Within rev-vdW-DF2, monoclinic PdNi₃GeSi₃ in Pm (remark: doubtful: it includes the strain energy of another functional's geometry) is found to have a formation energy per atom of -0.44 eV/atom.
SnMgS2 in P-6m2 was studied in rev-vdW-DF2, where its formation energy per atom equals -0.78 eV/atom.
Within MS2, trigonal Mo₄Al₂CN in P3̄m1 (remark: doubtful: it includes the strain energy of another functional's geometry) is found to have a formation energy per atom of -0.13 eV/atom.
triclinic Ba₅TbV₄O₁₅ in P1 was studied in PBE+U, where its formation energy per atom equals -3.01 eV/atom.
Within DFT (PBEsol), MgGa2Se4 in I-42m (remark: doubtful: it includes the strain energy of another functional's geometry) is found to have a formation energy per atom of -0.74 eV/atom.
rhombohedral Co₃PdSi₄ in R3 was studied in DFT (PBEsol) (remark: doubtful: it includes the strain energy of another functional's geometry), where its formation energy per atom equals -0.58 eV/atom.
Within PBE+U, monoclinic Na₄Li₂Mn₃O₆ in C2/c is found to have a formation energy per atom of -1.81 eV/atom.
tetragonal AlSc₂InN₄ in I4/mmm was studied in DFT (PBE), where its formation energy per atom equals -1.11 eV/atom.
Within SCAN, orthorhombic AuBiV₂O₆ in Pmm2 (remark: doubtful: it includes the strain energy of another functional's geometry) is found to have a formation energy per atom of -1.74 eV/atom.
Within DFT (PBEsol), trigonal LuBiIn₂O₆ in P3̄m1 is found to have a formation energy per atom of -2.00 eV/atom.
tetragonal Pt₆FeNi₇ in P4/mmm was studied in PET-OMat-S (machine-learned potential), where its formation energy per atom equals -0.04 eV/atom.
Within SevenNet-0 (machine-learned potential), trigonal Sn₆O in P3̄1c is found to have a formation energy per atom of -0.19 eV/atom.
Within DFT (PBEsol), MoCrB8 in C2/m (remark: doubtful: it includes the strain energy of another functional's geometry) is found to have a formation energy per atom of -0.31 eV/atom.
Within PET-OMat-S (machine-learned potential), orthorhombic Au₄CoIn₂Sn in Pmm2 is found to have a formation energy per atom of 0.02 eV/atom.
Within vdW-DF-cx, rhombohedral In₃Al₂As₃Bi₂ in R3m (remark: doubtful: it includes the strain energy of another functional's geometry) is found to have a formation energy per atom of -0.06 eV/atom.
Within DFT (PBEsol), monoclinic Sc₂SiGeO₇ in Cm is found to have a formation energy per atom of -2.95 eV/atom.